Computed values

We ran LAK on r²SCAN geometries on a Ga atom (neighbours O at 1.82, 1.84 and 1.86 Å; nearest metal Zn at 3.13 Å; 1.84 Å from the defect) with the most spin in its sphere at an O vacancy (charge +1; the missing O was bonded to 1 Ga and 2 Zn; nearest metals Ga at 1.8 Å, Zn at 2.0 Å, Zn at 2.2 Å, Zn at 3.0 Å and Ga at 3.6 Å) in a-InGaZnO$_{4}$ at a low density of 5.24 g/cm³ (remark: a learned potential made the glass; this form is never the stable one in HSE06) and found that its net s spin on the atom (in its PAW sphere) is 0.069 electrons, its net p spin on the atom (in its PAW sphere) is 0.077 electrons and its net d spin on the atom (in its PAW sphere) is 0.010 electrons. When acetylacetone (enol) adsorbed on Si0.5Ge0.5(100)-(2×1), with one H on each dimer atom (coverage 0.82 per nm², intact) is calculated with RPA@PBEsol//r²SCAN+rVV10 (remark: not checked against measurements; one random arrangement of the alloy; at best metastable, as a reacted form is lower in r2SCAN+rVV10), the adsorption energy (negative if bound) is -0.36 eV. We ran r2SCAN meta-GGA on an O atom (bonded to 2 In and 1 Zn at 1.92 to 2.11 Å) in amorphous phase of In-Ga-Zn-O with 10:1:1 cation stoichiometry (defect-free, quenched sample 3) (remark: such values missed their lab check; a learned potential made the glass) and found that its quadrupole coupling C_Q of ¹⁷O is 5.61 MHz and its field-gradient asymmetry η is 0.16. When the gas-phase formation of SiHCl$_{2}$SiCl$_{3}$ and HCl from SiCl$_{4}$ and SiH$_{2}$Cl$_{2}$ by silylation is calculated with PW6B95-D3(BJ)//ωB97X-D3(BJ) (remark: not checked against measurements), the reaction enthalpy at 298 K is 88.2 kJ/mol. When one Hf atom on free-standing monolayer 1H-MoSe2 with two Se vacancies, one in each face and as close as they can be is calculated with HSE06+rVV10 on r²SCAN+rVV10 geometries (remark: not checked against measurements; leaving the opening costs more), the barrier to pass through the sheet from where it lands is 1.95 eV. We ran r2SCAN meta-GGA on oxygen vacancy in amorphous In–Ga–O (In:Ga = 1:1) (mean over samples, Fermi level at the conduction band minimum, against ½O2) (remark: a learned potential made the glass; not checked against measurements) and found that its formation energy at the most stable site (charge +2) is 1.75 eV and its formation energy at the most stable site (charge 0) is 2.66 eV. When the band of the antisymmetric C-H stretch of CH3 bonded to Si (2 modes per cell) at the reacting site after the step SiH3CH3(g) → SiH2CH3* + H* (at neighbouring atoms of two dimers in one row (bare Si and bare Ge)) on clean Si(001)-2×1 (2.4 nm² cell) is calculated with r²SCAN+rVV10 (remark: not checked against measurements; this method's intensities are noisy on Si and Ge, and weak ones by twofold or more; the product may have lower forms), the infrared intensity (per cell, field normal to the surface) is 3.1 km/mol. We ran r²SCAN ΔSCF on r²SCAN+rVV10 geometries on an O atom (bonded to C, and to Al of the surface) of intact adsorbed MeCHO on amorphous Al2O3 with 7.2 OH per nm² (coverage 0.90 per nm²) (remark: one small patch, and a learned potential made the glass; the surface is metastable, as it has a lower form; at best metastable, as a reacted form is lower; less sure, as electrons probably drifted into a level that the hole pulls down) and found that its core-level O 1s binding energy (from the vacuum level of the adsorbate-free surface, calibrated to one measured line) is 538.85 eV, its core-level O 1s binding-energy shift (relative to the substrate's own line) is 2.82 eV and its final-state (screening) part of the O 1s shift (relative to the substrate's own line) is 0.36 eV.